DFT results

With r2SCAN+U, we obtain for Rb2LiVCl6 (C2/m) a shear modulus of 10.2 GPa, a Young's modulus E of 26.6 GPa, a Poisson's coefficient ν of 0.30, a mass density of 2.92 g/cc, a B of 22.2 GPa and an A<sub>U</sub> of 0.96. With r²SCAN, we obtain for Sn<sub>4</sub>VMg (I4/mcm) a shear modulus of 33.9 GPa, a Young's modulus E of 86.1 GPa, a Poisson's coefficient ν of 0.27, a mass density of 6.60 g/cc, a B of 62.8 GPa and an A<sub>U</sub> of 0.01. With r2SCAN+rVV10, we obtain for AgLaSe<sub>2</sub> (P-42<sub>1</sub>m) a shear modulus of 19.4 GPa, a Young's modulus E of 52.0 GPa, a Poisson's coefficient ν of 0.34, a mass density of 6.11 g/cc, a B of 55.0 GPa and an A<sub>U</sub> of 0.77. With r²SCAN, we obtain for Rh<sub>2</sub>Hf<sub>2</sub>La (I4/mmm) a shear modulus of 28.0 GPa, a Young's modulus E of 77.6 GPa, a Poisson's coefficient ν of 0.39, a mass density of 10.5 g/cc, a B of 112 GPa and an A<sub>U</sub> of 0.33. Calculations on MgSe<sub>2</sub>O<sub>6</sub>F<sub>2</sub> (P-3) with r2SCAN+rVV10 yield a shear modulus of 16.9 GPa, a Young's modulus E of 40.6 GPa, a Poisson's coefficient ν of 0.20, a mass density of 3.35 g/cc, a B of 22.4 GPa and an A<sub>U</sub> of 1.2. Calculations on Rh<sub>9</sub>YSr<sub>2</sub> (R-3m) with r²SCAN yield a shear modulus of 49.7 GPa, a Young's modulus E of 134 GPa, a Poisson's coefficient ν of 0.34, a mass density of 9.22 g/cc, a B of 143 GPa and an A<sub>U</sub> of 0.77. With r²SCAN, we obtain for Zn<sub>3</sub>Pd<sub>4</sub>Ti<sub>2</sub> (C2/m) a shear modulus of 51.0 GPa, a Young's modulus E of 138 GPa, a Poisson's coefficient ν of 0.36, a mass density of 9.12 g/cc, a B of 160 GPa and an A<sub>U</sub> of 1.7. With r²SCAN, we obtain for Sn<sub>3</sub>AlSr<sub>2</sub> (Cm) a shear modulus of 18.1 GPa, a Young's modulus E of 47.0 GPa, a Poisson's coefficient ν of 0.30, a mass density of 5.23 g/cc, a B of 37.2 GPa and an A<sub>U</sub> of 1.4. Calculations on Zr4FeIr (I422) with r²SCAN yield a shear modulus of 34.6 GPa, a Young's modulus E of 95.2 GPa, a Poisson's coefficient ν of 0.37, a mass density of 8.56 g/cc, a B of 126 GPa and an A<sub>U</sub> of 1.1. With r²SCAN, we obtain for HfVZn4 (F-43m) a shear modulus of 75.5 GPa, a Young's modulus E of 187 GPa, a Poisson's coefficient ν of 0.24, a mass density of 9.02 g/cc, a B of 121 GPa and an A<sub>U</sub> of 0.00. Calculations on MnSb<sub>4</sub>Se<sub>7</sub> (C2/m) with r2SCAN+rVV10 yield a shear modulus of 19.5 GPa, a Young's modulus E of 48.8 GPa, a Poisson's coefficient ν of 0.25, a mass density of 5.71 g/cc, a B of 30.7 GPa and an A<sub>U</sub> of 1.5. Calculations on Ir<sub>5</sub>LaSi<sub>2</sub> (Immm) with r²SCAN yield a shear modulus of 89.3 GPa, a Young's modulus E of 237 GPa, a Poisson's coefficient ν of 0.33, a mass density of 14.8 g/cc, a B of 227 GPa and an A<sub>U</sub> of 0.78.